Computed values

Formula, Space group, System, Method, Remark, Result
C10H18Cu2N4O10, P-1, "(010)-oriented surface, a half-occupied layer of H termination above O, 2 H, a half-occupied layer of H and NO, from the bulk band edges", DFT-HSE06, -, ionization energy 6.01 eV
Bi2P4O13, C2/c, "F on O's site, site 8f at 0.11 0.49 0.39", DD-RSH-CAM, further charges may be stable, transition level above valence band (+1/0) 5.60 eV; transition level below conduction band (+1/0) 2.60 eV; transition level above valence band (0/-1) 5.86 eV; transition level below conduction band (0/-1) 2.34 eV
Li3Ba2NbN4, C2/c, "(100) surface, ending in Li over Ba", DFT-r2SCAN, -, surface energy 0.86 J/m2
Sr2V3O8, C2/m, "(110)-oriented surface, O termination above O and SrV", r2SCAN+U, -, moment within spheres of topmost atoms (V) 0.65 μB
Mn5GaSe8, F-43m, "(110) surface, ending in MnSe2 over MnSe2", DFT-r2SCAN, -, work function 5.46 eV
monoclinic zirconium(IV) oxide, P21/c, Pt substitutional on Zr (Pt_{Zr}), r2SCAN with HSE06 band edges, -, unpaired electrons (charge +2) 0.00; unpaired electrons (charge +1) 1; unpaired electrons (charge 0) 0.00; unpaired electrons (charge -2) 0.00; unpaired electrons (charge -4) 0.00
SnSi2O6, C2/c, "(110)-oriented surface, O termination above SnO, from the bulk band edges", DFT-HSE06, -, electron affinity 3.31 eV
BaYCuTe3, Cmcm, "(011)-oriented surface, Cu termination above Te, from the bulk band edges", DFT-HSE06, -, electron affinity 4.17 eV
SrSiN2, P21/c, "interstitial Si, in the growth that favours it most", r2SCAN with HSE06 band edges, further charges may be stable, formation energy with Fermi level in mid gap 5.59 eV
HfO2, Pca21, Sr on Hf's site next to Ta on Hf's site, DFT-HSE06, the host may rearrange around Sr_Hf–Ta_Hf(+2); the host may rearrange around Sr_Hf–Ta_Hf(+1), transition level above valence band (+2/+1) 0.57 eV; transition level below conduction band (+2/+1) 5.52 eV
Sr2ZnMoO6, I4/m, Nb on Mo's site, DFT-HSE06, -, transition level above valence band (+1/-1) 0.93 eV; transition level below conduction band (+1/-1) 2.72 eV
Tl3TaS4, I-43m, "Va_{Tl} migration, ion charge: 1, path: the easiest", HSE06 on a learned potential's paths, -, migration barrier 0.14 eV